amorphous mixed oxide of indium, gallium and zinc in the atomic proportions 1:2:1, Ga atom (bonded to 5 O; 2.63 Å from the defect) at interstitial H (charge -1; as H on metal; nearest metals Zn at 1.6 Å, Ga at 1.8 Å, Ga at 2.6 Å, Ga at 3.2 Å and In at 3.2 Å) by r2SCAN meta-GGA (remark: not checked against measurements; a learned potential made the glass; usually not the lowest form at this charge; includes a lasting rearrangement of the glass; without the cell's charged background, about 0.2 eV higher per unit of positive charge; with the core hole its sign may differ) → initial-state Ga 1s core-level shift (CLS) from the mean Ga binding energy in the defect-free film 0.01 eV, initial-state Ga 1s core-level shift (CLS) from the same atom's binding energy in the pristine structure -0.29 eV
surface reaction Hf(NH)Cl3(ads) + H(ads) → Hf(NH)Cl2(ads) + HCl(ads) on Hf/N-terminated HfN(100) by optB88-vdW//rev-vdW-DF2 (remark: the same calculation in rev-vdW-DF2 missed its lab check; freeing the products takes more than this barrier; the path's real top is probably higher; only an estimate, as no saddle converged; a reactant or product has no intact minimum) → reaction barrier referenced to the separately adsorbed reactants 3.25 eV
gaseous CuC3F5O2 in the saturated vapor over solid Cu4(C3F5O2)4 (C3F5O2 has SMILES O=C([O-])C(F)(F)C(F)(F)F), molecular crystal, SG P-1, 2 f.u./primitive cell, disordered structure treated as ordered by PBE0-D4//rev-vdW-DF2 (remark: the same calculation in rev-vdW-DF2 missed its lab check on differences between like compounds; melting and decomposition are ignored; this method overstates metal-organics' vapor pressures, on average over tenfold; the crystal's bond lengths may be wrong, to judge by measurements; a very soft mode may overstate the entropy and pressure) → vapour-phase mole fraction at the temperature where the vapour pressure reaches 1 Torr 2e-15
amorphous In-Ga-Zn oxide (In:Ga:Zn = 2:1:3), Ga atom (bonded to 4 O at 1.84 to 1.88 Å), defect-free, quenched sample 6 by r2SCAN meta-GGA (remark: such values missed their lab check; a learned potential made the glass) → C_Q (e²qQ/h) of ⁷¹Ga 8.8 MHz, ηQ 0.69
the gas-phase ligand exchange IrCl(CO)3 + SiH2Cl2 → IrH(CO)3 + SiHCl3 by ωB97X-D3(BJ) → length of the newly formed Ir–H bond in the first product 1.65 Å, BO_Mayer(Ir–H) of the new bond in product 1 0.78, partial atomic charge (Hirshfeld) on Ir in product 1 -0.10 e, Si-Cl bond length in the second product (bond formed by the reaction) 2.03 Å, second-product Mayer bond order for the newly created Si–Cl bond 1.22, charge on the silicon centre in the second product by Hirshfeld partitioning 0.35 e
titanium silicide Ti5Si3 in P63/mcm, hexagonal, Ir impurity, element-rich limits at μi = μi(pure element) or where a vacancy formation energy reaches zero, other compounds neglected by optB86b-vdW on r2SCAN geometries (remark: not checked against measurements; this route is in doubt) → Ti-rich equilibrium activation enthalpy of interstitial diffusion, with its most stable site as the zero of energy 2.12 eV, Si-rich equilibrium activation enthalpy of interstitial diffusion, with its most stable site as the zero of energy 2.04 eV
O* on Al/Cu-terminated η2-CuAl(001) (b < c < a), slab cell with a surface area of 1.23 nm² by rev-vdW-DF2 (remark: the surface itself rearranges; at best metastable in rev-vdW-DF2; may be far too high, as forms that rebuild the surface were set aside) → work function of the adsorbate-covered surface at 10.6 per nm² 4.87 eV, Δq_Bader per adsorbate (mean, negative for electron gain) at 10.6 nm⁻² -1.60 e
reaction cyclo[C(CH3)(CHC(CH3)(O))OSi]* → SiC(CH3)(CHC(CH3)(O))(O)* on Rh(100) by rev-vdW-DF2 (remark: further bonds break past the saddle) → breaking O-Si bond distance at the TS 2.26 Å, absolute value of the transition-state imaginary frequency, frozen slab 165 cm-1, net charge on the adsorbate at the saddle point (Bader partitioning) 0.17 e, ΔE_ZPE‡ for the forward reaction -0.04 eV
interstitial H near the HfO2/Si(001) interface, 0.8 Å into the amorphous HfO2 from interface 2, the lower (001) face of Si against HfO2, bonded to 1 O at charge +1, bonded to 2 Hf at charge -1, Fermi level at the VBM of Si, against H2 molecules by HSE06 hybrid DFT (remark: one site in one model; its rebonding leaves an atom further out short of a bond; not checked against measurements) → formation energy of the defect with charge q = 0 1.44 eV
NH2/NH-terminated β-Si3N4(0001) (6.0 NH2/nm², 6.0 NH/nm²), etch step (*N)2(*NH)Si(SH) + HCl(g) → (*N)2(*NH)SiCl + H2S(g) (HCl replacing SH), A_cell = 1.50 nm² by HSE06-D3(BJ)//r2SCAN+rVV10 with a CCSD(T) cluster correction (remark: r2SCAN+rVV10 missed its lab check on barriers; a higher saddle may lie on the way; a lower path may exist; a proton is already shared or passed in the adsorbed state; the saddle may be that of another motion) → E_act (adsorbed reactants → TS) 2.42 eV
SiO2 on Si(001), O atom (bonded to 2 Si at 1.61 to 1.63 Å with an angle of 152°; 3.2 Å from the defect's centre; 0.4 Å into the amorphous SiO2 from the interface) at a regular Si-Si bond with added H (charge +1; 0.1 Å into the Si from the interface) in a stack by PBEsol ΔSCF on HSE06 geometries (remark: atoms' shifts narrowly missed their lab check; one small model of the interface; the passivant doesn't stay bonded at the defect; the named bond stays whole, and another breaks) → oxygen 1s binding energy minus its average over the interior of the amorphous SiO2 lacking the defect -0.37 eV, oxygen 1s chemical shift excluding final-state screening, referred to the average photoemission line inside the amorphous SiO2 film without the defect 0.78 eV, O 1s binding energy shift arising from final-state effects, relative to the average line inside the amorphous SiO2 in the absence of the defect -1.15 eV
InGaZnO4 (amorphous, surface OH: 6.9 nm⁻²), band of the bend of OH bonded to two Zn (mixed with the bend of OH bonded to Ga and Zn; the higher in wavenumber of 2 such; 2 modes per cell) at the reacting site after the step O-H* + O-AlCl2* → (O)2AlCl* + HCl (earlier: AlCl3 monomer binds at O-H and loses Cl as HCl), 1.2 nm² per periodic cell by DFT (PBEsol) (remark: such values missed their lab check in r2SCAN+rVV10; one small patch, and a learned potential made the glass; other bonds also changed, which the equation doesn't show; the product may have lower forms) → harmonic freq. (intensity-weighted avg.) 824 cm-1
V segregant at the Ta-terminated Cu(111)/WC-type TaN(0001) coincidence interface, most stable interstitial site that displaces no host atom, one solute atom per 0.66 nm², matched at 4:3 surface cells, rotated by 30°, TaN strained by -0.6% and -0.6% by r2SCAN meta-GGA (remark: not checked against measurements; an idealized interface, with no sites tried inside the TaN) → solute binding energy relative to a substitutional site in bulk Cu, negative if bound 0.83 eV
vitreous GeO2, reaction Ge-O + HCl → Ge-Cl + H-O of one molecule with one Ge-O bond, one site chosen for a low-lying TS, d(Ge–O) = 1.75 Å, ∠Ge–O–Ge = 119°, 4 O on the attacked Ge, 2 Ge on the leaving O by r2SCAN on r2SCAN+rVV10 geometries (remark: the same calculation in r2SCAN+rVV10 missed its lab check on reaction energies; a learned potential made the glass) → overall reaction energy from the free gas molecule and guest-free glass to the product (negative if downhill) -0.18 eV
aqueous-phase attack of the HF2⁻ ion that cleaves the Si–N bond of SiF3-N(SiH3)2 (a cluster representing silicon nitride), 4 extra explicit H2O, [etchant] = 1 M, associative pathway by ωB97M-V/C-PCM//B3LYP-D4 (remark: this method missed its lab check) → Gibbs free energy of the reactant complex relative to the separated reactants at 25 °C 28.3 kJ mol⁻¹, free energy of the Si–F bond-forming transition state TS1 relative to the isolated reactants at 25 °C 30.4 kJ mol⁻¹, Gibbs free energy of the first intermediate (adduct) relative to the separated reactants at 25 °C -23.9 kJ mol⁻¹, G_rel of the second TS (H transfer and Si–F bond formation, 25 °C, zero at the isolated reactants) 5.3 kJ mol⁻¹, ΔG of the second intermediate vs. separated reactants (adduct, 25 °C) -9.0 kJ mol⁻¹, ΔG‡ of TS3 (step with 2 H transfers) with respect to the separated reactants at 25 °C 1.1 kJ mol⁻¹
a 6-layer stack of BN in Ab Bc Ab Bc Ca Bc stacking, sites lettered from the bottom, anions in capitals by DFT-LDA (remark: not checked against measurements) → lattice constant a (taken from the isolated layer and kept fixed) 2.489 Å, dipole potential step (upper vacuum relative to lower vacuum) 147.4 mV, out-of-plane 2D polarization (positive upward) 1.305 pC/m
clean In0.5Ga0.5As(110) slab, C atom (bonded to 3 F and C; one of 2 alike) of intact adsorbed hexafluoroacetylacetone (enol), surface coverage 0.69 nm⁻² by r2SCAN ΔSCF on r2SCAN+rVV10 geometries (remark: not checked against measurements; the alloy is an ordered stand-in; less sure, as electrons probably drifted into a level that the hole pulls down) → C 1s core-level shift relative to C bonded to 3 F and C in gas-phase Hhfac, averaged over 2 such atoms -2.26 eV, final-state (screening) part of the C 1s shift (relative to C bonded to 3 F and C in gaseous Hhfac, a mean over 2 such atoms) -1.69 eV
the gas-phase reaction Ga(CF3)Cl2 → Ga(CF3)Cl + Cl by a collision-limit estimate on ωB97M(2)//PBE0-D3(BJ) (remark: not checked against measurements) → upper limit of log10 k∞ (k∞ in s⁻¹) at 200 °C -28.3, upper limit of log10 k∞ (k∞ in s⁻¹) at 300 °C -20.3, upper limit of log10 k∞ (k∞ in s⁻¹) at 400 °C -14.8
first intermediate in the cleavage of the Ge–Si bond of the SiGe cluster model Ge(SiH3)(OH)F-SiH3 by OH⁻ in water, 3 further explicit waters, etchant at 1 mol/L, associative path; at this point: adduct by B3LYP-D4/C-PCM → r(Ge–Si_leaving) 2.388 Å
outward N diffusion at the C49-TiSi2(021) surface with Si termination, axes a < c < b, the most weakly bound atom of an adsorbed layer of 9.8 N atoms/nm² (8 per cell), with the others left on the surface, from its most stable site up to 2.37 Å deep to that on the surface by BEEF-vdW on rescaled rev-vdW-DF2 geometries (remark: not checked against measurements; the real surface would probably be partly covered by its own adatoms; the layer reconstructs the surface, and other reconstructions may be lower; a whole plane shifted sideways, so it may depend on the slab's size; a lower route may have been missed; the highest saddle may be that of a move along the surface) → overall energy barrier without zero-point correction 0.72 eV
bare α-Al2O3(0001), reaction AlCl3(PEt3)* + 3 H* (on O) → Al vacancy holding 3 H + AlCl3(PEt3)(g) at a top Al atom (originally bonded to 3 O), 1.37 nm² cell by ωB97M-V//r2SCAN+rVV10 (remark: not checked against measurements; a state may be metastable) → ΔE_des of the etch product 3.00 eV
bare p(2x2) Ge(100) slab with buckled Ge–Ge dimers, band of the umbrella of CH3 bonded to C (mixed with the wag of CH2 bonded to C and N; 4 modes per cell) at the reacting site after the step Hf(NEtMe)4 → Hf(NEtMe)3* + NEtMe*, 1.3 nm² per periodic cell by DFT (PBEsol) (remark: another conformer than in r2SCAN+rVV10; the product may have lower forms) → harmonic freq. (intensity-weighted avg.) 1333 cm-1
α-cristobalite SiO2(101) with a single-silanol density of 4.9 nm⁻², reaction O-W(NtBu)2(NMe2)* + NH3 → O-W(NtBu)(NH2)(NHtBu)(NMe2)* (addition across a double bond; following O-H* + W(NtBu)2(NMe2)2 → O-W(NtBu)2(NMe2)* + HNMe2; the grafted W is bonded to one O of the surface), A_cell = 1.63 nm² by r2SCAN+rVV10 (remark: charges from the smooth valence density) → q_Bader of the atoms that came from the gas, at the transition state -0.08 e, net Bader charge on the gas-derived atoms with the products adsorbed -0.14 e
dissociation of aqueous [Mg(C2O4)(H2O)4] into H⁺ and [Mg(C2O4)(OH)(H2O)3]⁻, ligand, in any protonation state: oxalate by ωB97M-V/C-PCM//B3LYP-D4 with no outer waters and a literature proton hydration energy (remark: the same calculation in ωB97M-V/SMD missed its lab check) → pK_a at 25 °C 13.9